Simulation summary

Compound & Symmetry & Method & Result \\
\hline
Y4Ir3 & R-3m & r²SCAN & ε″ (interband, 3 eV) 8.9; ε″ (interband, 5 eV) 9.8 \\
C₁₂H₁₇NO₅S & P1̄ & r2SCAN+rVV10 shifted to the HSE06 gap & long-wavelength limit of the optical refractive index n∞ 1.69; electronic dielectric constant 2.85; RI at 589 nm 1.72; long-wavelength birefringence 0.209; birefringence at a wavelength of 589 nm 0.235; Abbe number (νd) 34 \\
BaZr(BO₃)₂ & R3̄ & r2SCAN + SOC & hole-band spin splitting 0.00 meV; spin-splitting coefficient αVB 0.00 eV Å; magnitude of the conduction-band spin splitting 0.00 meV; conduction-band spin-splitting constant α 0.00 eV Å \\
BaYFe₄O₇ & P2₁ & r2SCAN+U & electron occupation of the 5p subshell per barium atom 5.9; barium 5p band centre (filled states only, valence band top at zero) -12.58 eV; electron occupation of the 4d subshell per yttrium atom 1.2; yttrium 4d band centre (filled states only, valence band top at zero) -4.27 eV; electron occupation of the 3d subshell per iron atom 6.1; iron 3d band centre (filled states only, valence band top at zero) -4.25 eV \\
Mg₆GaSn₅ & P2/m & r²SCAN & CIELAB lightness L* 88; a* (CIELAB colour) -1; b* coordinate in CIELAB colour space 0.00; C* value in CIELAB color space 2 \\
Mg₆Au₁₀Zn & P3̄1m & r²SCAN & unscreened Drude plasma energy 6.21 eV; minimum unscreened plasma energy over polarizations 6.11 eV; −ε′/ε″ (633 nm) 2.0; solar-weighted absorptance of an optically thick sample 18 %; luminous transmittance of a 10 nm thick film 29 %; width of the photon-energy range with hyperbolic dispersion 0.00 eV \\
Sc₆Ir₂In & Immm & r²SCAN & Re(ε) at 633 nm -2.1; absorptive part ε2 of the complex permittivity for 633 nm light 18 \\
LaMgPd2Al & P4/nmm & r²SCAN & CIELAB lightness L* 81; a* (CIELAB colour) -1; b* coordinate in CIELAB colour space 11; C* value in CIELAB color space 11 \\
Ca₃Pd₃Sn₈ & C2/m & r²SCAN & volume 24.0 Å^3/atom \\
C4H18Cl6Hg3N2O2S2 & P-1 & r2SCAN+rVV10 & avg. Bader vol. (Cl) 29.7 Å3 \\
Mn2GeTe4 & Pnma & r2SCAN+rVV10 & tellurium 5s band centre (filled states only, Fermi level at zero) -11.47 eV; electron occupation of the 5p subshell per tellurium atom 4.6; tellurium 5p band centre (filled states only, Fermi level at zero) -3.01 eV \\
Cs2CaMgP2 & P-4m2 & HSE06 & calculated band-gap energy 2.16 eV \\
FeNiPt₂ & I4/mmm & r²SCAN & CIELAB lightness L* 85; a* (CIELAB colour) 1; b* coordinate in CIELAB colour space -1; C* value in CIELAB color space 1 \\
La₂CeP₃ & P3̄m1 & HSE06 & calculated band-gap energy 0.00 eV \\
NiAsO₃ & P1 & r2SCAN+U & electron occupation of the 2p subshell per oxygen atom 5.0; oxygen 2p band centre (filled states only, valence band top at zero) -3.53 eV \\
V₂CrRu & P4/mmm & r²SCAN & unscreened Drude plasma energy 5.06 eV; minimum unscreened plasma energy over polarizations 5.01 eV; lowest bulk plasmon energy 10.52 eV; solar-weighted absorptance of an optically thick sample 40 %; luminous transmittance of a 10 nm thick film 10 %; width of the photon-energy range with hyperbolic dispersion 0.00 eV \\
Mg₂Ga₂Te₅ & P3̄m1 & HSE06 & calculated band-gap energy 0.76 eV \\
YIn₄I₇ & C2/m & r2SCAN+rVV10 & formation energy per atom -0.82 eV/atom \\
Y₄Ni₃Cu & Pmm2 & r²SCAN & CIELAB lightness L* 80; a* (CIELAB colour) -1; b* coordinate in CIELAB colour space 3; C* value in CIELAB color space 3 \\
VPd₁₅Zn₄ & P4/mmm & r²SCAN & magnetic moment per atom 0.00 μ_B/atom \\
Pd₂Cu₅Au₂ & C2/m & r²SCAN & Vzz(Pd) -2.46 ×10²¹ V/m²; electric field gradient asymmetry η at the palladium nucleus 0.80; unsigned quadrupole coupling constant (QCC) of Pd 39.3 MHz; highest zero-field quadrupole resonance frequency of the Pd nuclei 10.7 MHz \\
Ba₄Bi₆Se₁₃ & P2₁/m & r2SCAN+rVV10 & selenium 4p band centre (filled states only, valence band top at zero) -2.00 eV \\
TlMg₄Mn₆O₁₅ & R32 & r2SCAN+U shifted to the HSE06 gap & calculated onset–gap separation (E_onset − E_gap) 0.01 eV; E_onset (direct absorption, α = 10/μm) 2.35 eV; α_dir(589 nm) 0.00 per μm; ideal PCE at 0.5 μm absorber thickness (direct transitions only) 16.7 % \\
Sr₄NiFe₃O₁₂ & Im3̄m & r2SCAN+U & CIELAB lightness L* 57; a* (CIELAB colour) -1; b* coordinate in CIELAB colour space -22; C* value in CIELAB color space 22 \\
Mg2CrTaO6 & P21/m & HSE06 & largest absolute integrated magnetization in any Cr atomic sphere 2.46 μ_B \\
RbAg₂PSe₃S & Cm & HSE06 & calculated band-gap energy 1.62 eV \\
SrAg2F4 & C2/m & r2SCAN shifted to the HSE06 gap & E_onset (direct absorption, α = 1/μm) 3.60 eV; calculated onset–gap separation (E_onset − E_gap) 0.51 eV; E_onset (direct absorption, α = 10/μm) 5.71 eV; α_dir(589 nm) 0.00 per μm; ideal PCE at 0.5 μm absorber thickness (direct transitions only) 0.8 % \\
Sr₃AgSn₃ & C2/m & r²SCAN & Fermi-level DOS projected onto Sr 4d orbitals (per eV per Sr atom) 0.22; Fermi-level DOS projected onto Ag 4d orbitals (per eV per Ag atom) 0.053; Fermi-level DOS projected onto Sn 5s orbitals (per eV per Sn atom) 0.010; Fermi-level DOS projected onto Sn 5p orbitals (per eV per Sn atom) 0.33 \\
CuCr₅S₈ & F4̄3m & r²SCAN & Bader partial charge averaged over Cu sites 0.62 e; Bader partial charge averaged over Cr sites 1.37 e; Bader partial charge averaged over S sites -0.94 e \\
RaCe₂MnS₅ & I4/mcm & r2SCAN shifted to the HSE06 gap & long-wavelength limit of the optical refractive index n∞ 2.39; electronic dielectric constant 5.73; RI at 589 nm 2.54; long-wavelength birefringence 0.030; birefringence at a wavelength of 589 nm 0.093; E_onset (direct absorption, α = 1/μm) 2.37 eV \\
Fe₃Ir₂Pt & P4/mmm & r²SCAN & intraband plasma frequency 4.26 eV; Fermi-surface rms average of vF 4.29 ×10⁵ m/s; interconnect figure of merit ρλ 12.5 ×10⁻¹⁶ Ω m²; lowest Drude plasma frequency 3.61 eV; maximum plasma frequency 5.33 eV; resistivity × MFP along the best axis 7.41 ×10⁻¹⁶ Ω m² \\
Ba2In5P5 & Pnma & r2SCAN + SOC & r2SCAN+SOC band gap 0.63 eV \\